compound  space group  method  result
Hf4CN3  R-3m  r2SCAN  solar-weighted absorptance of a planar surface 20 %; plasmonic quality factor −ε1/ε2 at 800 nm 5.90; R at 800 nm 94 %; light transmittance τv of a layer of thickness 10 nm under daylight illumination 72 %; reflectivity difference ΔR between polarisations at λ = 800 nm 4 points; principal plasma energy ratio ħω_p,mid/ħω_p,max 1
CaZnAl  Pnma  r2SCAN  solar-weighted absorptance of a planar surface 39 %; plasmonic quality factor −ε1/ε2 at 350 nm 0.69; R at 350 nm 59 %; light transmittance τv of a layer of thickness 10 nm under daylight illumination 20 %; reflectivity difference ΔR between polarisations at λ = 350 nm 12 points; principal plasma energy ratio ħω_p,mid/ħω_p,max 0.75
Pt2InS3  P-3m1  r2SCAN  solar-weighted absorptance of a planar surface 53 %; light transmittance τv of a layer of thickness 200 nm under daylight illumination 0.0 %
SrTl4  I4/m  r2SCAN  solar-weighted absorptance of a planar surface 27 %; plasmonic quality factor −ε1/ε2 at 532 nm 0.73; R at 532 nm 70 %; light transmittance τv of a layer of thickness 10 nm under daylight illumination 18 %; reflectivity difference ΔR between polarisations at λ = 532 nm 4 points; principal plasma energy ratio ħω_p,mid/ħω_p,max 0.97
Ca2Cu  Pnma  r²SCAN+rVV10  solar-weighted absorptance of a planar surface 26 %; plasmonic quality factor −ε1/ε2 at 633 nm 1.71; R at 633 nm 75 %
CsHg2  Imma  r2SCAN  solar-weighted absorptance of a planar surface 62 %; plasmonic quality factor −ε1/ε2 at 555 nm 0.00; R at 555 nm 21 %; light transmittance τv of a layer of thickness 10 nm under daylight illumination 64 %; reflectivity difference ΔR between polarisations at λ = 555 nm 13 points; principal plasma energy ratio ħω_p,mid/ħω_p,max 0.91
BiThTe  Cmcm  r²SCAN+rVV10  solar-weighted absorptance of a planar surface 57 %; plasmonic quality factor −ε1/ε2 at 633 nm 0.00; R at 633 nm 40 %
half-Heusler NbCoSb  -  r2SCAN  solar-weighted absorptance of a planar surface 53 %; plasmonic quality factor −ε1/ε2 at 250 nm 0.13; R at 250 nm 46 %; light transmittance τv of a layer of thickness 10 nm under daylight illumination 12 %; reflectivity difference ΔR between polarisations at λ = 250 nm 0 points; principal plasma energy ratio ħω_p,mid/ħω_p,max 1
CsCl-type LiPb  -  r²SCAN+rVV10  solar-weighted absorptance of a planar surface 5 %; plasmonic quality factor −ε1/ε2 at 532 nm 12.32; R at 532 nm 96 %; light transmittance τv of a layer of thickness 10 nm under daylight illumination 42 %; reflectivity difference ΔR between polarisations at λ = 532 nm 0 points; principal plasma energy ratio ħω_p,mid/ħω_p,max 1
LuRu3C  Pm-3m  r2SCAN  solar-weighted absorptance of a planar surface 49 %; plasmonic quality factor −ε1/ε2 at 450 nm 0.00; R at 450 nm 54 %; reflectivity difference ΔR between polarisations at λ = 450 nm 0 points
PbTaS2  P6_3/mmc  r²SCAN+rVV10  solar-weighted absorptance of a planar surface 51 %; plasmonic quality factor −ε1/ε2 at 633 nm 0.00; R at 633 nm 37 %
columbium carbide  P6_3/mmc  r2SCAN  solar-weighted absorptance of a planar surface 47 %; plasmonic quality factor −ε1/ε2 at 633 nm 0.00; R at 633 nm 47 %; reflectivity difference ΔR between polarisations at λ = 633 nm 7 points; principal plasma energy ratio ħω_p,mid/ħω_p,max 0.67
indium antimony telluride  I4/mmm  r²SCAN+rVV10  solar-weighted absorptance of a planar surface 41 %; plasmonic quality factor −ε1/ε2 at 633 nm 0.00; R at 633 nm 51 %; light transmittance τv of a layer of thickness 10 nm under daylight illumination 17 %; reflectivity difference ΔR between polarisations at λ = 633 nm 5 points; principal plasma energy ratio ħω_p,mid/ħω_p,max 1
SrMgCd3  I-4m2  r2SCAN  solar-weighted absorptance of a planar surface 26 %; plasmonic quality factor −ε1/ε2 at 300 nm 1.13; R at 300 nm 60 %; light transmittance τv of a layer of thickness 10 nm under daylight illumination 43 %
Pt3Al5Si  P3m1  r2SCAN  solar-weighted absorptance of a planar surface 22 %; plasmonic quality factor −ε1/ε2 at 633 nm 3.38; R at 633 nm 87 %; light transmittance τv of a layer of thickness 10 nm under daylight illumination 60 %; reflectivity difference ΔR between polarisations at λ = 633 nm 2 points; principal plasma energy ratio ħω_p,mid/ħω_p,max 1
CuBi  Pmma  r2SCAN  solar-weighted absorptance of a planar surface 38 %; principal plasma energy ratio ħω_p,mid/ħω_p,max 0.87